Q: What does HSE06 give for a neutral Se vacancy defect (Vac_Se) (site 1 of 5) in ordered TaWS1.5Se2.5 (P3m1) (supercell of 48 atoms)?
A: The density of states N(E) averaged over approximately EF ± 0.4 eV is 0.294 states/eV per atom.

Q: What does r²SCAN give for a neutral V vacancy in GeCr2VSe6 (R3) (40-atom cell)?
A: The density of states N(E) averaged over approximately EF ± 0.4 eV is 0.231 states/eV per atom, the spin polarization around the Fermi energy is 46.99 %, the total spin moment per cell is 29.04 μ_B and the largest local spin magnetic moment μ_spin is 3.090 μ_B.

Q: What does LDA give for Mg6YTi (P4/mmm)?
A: The density of states N(E) averaged over approximately EF ± 0.4 eV is 0.953 states/eV per atom, the spin polarization around the Fermi energy is 1.92 % and the largest local spin magnetic moment μ_spin is 0.662 μ_B.

Task: estimate the LDA result for As-site P (P_As) in BaInAs (Pnma) (dopant: P, 25%).
Answer: density of states N(E) averaged over approximately EF ± 0.4 eV 0.240 states/eV per atom

Q: What does BLYP give for a neutral Si vacancy defect (Vac_Si) (site 1 of 3) in Ru6GeSi5 (Pmmm) (supercell of 24 atoms)?
A: The density of states N(E) averaged over approximately EF ± 0.4 eV is 0.366 states/eV per atom.

Task: estimate the r2SCAN+D3(BJ) result for a neutral Te-on-Se antisite in CdSnSeTe (R3m) (28-atom cell).
Answer: density of states N(E) averaged over approximately EF ± 0.4 eV 0.127 states/eV per atom

Task: estimate the LDA result for a neutral Si interstitial in CoNi3Si8 (Cmmm) (24-atom cell).
Answer: density of states N(E) averaged over approximately EF ± 0.4 eV 0.293 states/eV per atom

Q: What does mBEEF give for TiCu2Al (Fm-3m)?
A: The density of states N(E) averaged over approximately EF ± 0.4 eV is 0.418 states/eV per atom.

Q: What does SG4 give for Hf-site Zr (Zr_Hf) in ordered Hf0.5Ti0.5In0.5Al0.5 (P4mm) (1/8 substitution)?
A: The density of states N(E) averaged over approximately EF ± 0.4 eV is 0.761 states/eV per atom.

Task: estimate the v2-sregTM result for a neutral V vacancy (site 1 of 3) in V3RuRh4 (Amm2) (32-atom cell).
Answer: density of states N(E) averaged over approximately EF ± 0.4 eV 0.975 states/eV per atom, spin polarization around the Fermi energy 3.26 %, total spin moment per cell 4.784 μ_B and largest local spin magnetic moment μ_spin 0.735 μ_B

Task: estimate the r²SCAN result for Cu-site Pt (Pt_Cu) (site 2 of 4) in Pd2AuCu9 (P4/mmm) (1/36 substitution).
Answer: density of states N(E) averaged over approximately EF ± 0.4 eV 0.308 states/eV per atom

Task: estimate the r²SCAN result for a neutral Y vacancy defect (Vac_Y) (site 2 of 2) in Y2Au2Sn (P4_2/mnm) (supercell of 40 atoms) (remark: doubtful: a label or description may not fit the structure that was computed).
Answer: density of states N(E) averaged over approximately EF ± 0.4 eV 0.472 states/eV per atom

Q: What does GGA-PBEsol give for a neutral Ru vacancy defect (Vac_Ru) (site 2 of 2) in Sc5Ru4Ga (P4/mmm) (supercell of 40 atoms)?
A: The density of states N(E) averaged over approximately EF ± 0.4 eV is 0.671 states/eV per atom.

Task: estimate the WC result for Ti-site Zr (Zr_Ti) in TiWNiCu (P4mm) (dopant: Zr, 25%) (remark: doubtful: the average over energy may be far from the value at the Fermi level itself, and can even change the other way).
Answer: density of states N(E) averaged over approximately EF ± 0.4 eV 0.886 states/eV per atom

Task: estimate the vdW-DF2 result for N-site O (O_N) (site 3 of 4) in Hf2CN (Pmm2) (1/8 substitution).
Answer: density of states N(E) averaged over approximately EF ± 0.4 eV 0.209 states/eV per atom

Task: estimate the r2SCAN+SOC result for a neutral Zr vacancy (site 2 of 2) in Zr4InSiC2 (P-6m2) (32-atom cell).
Answer: density of states N(E) averaged over approximately EF ± 0.4 eV 0.400 states/eV per atom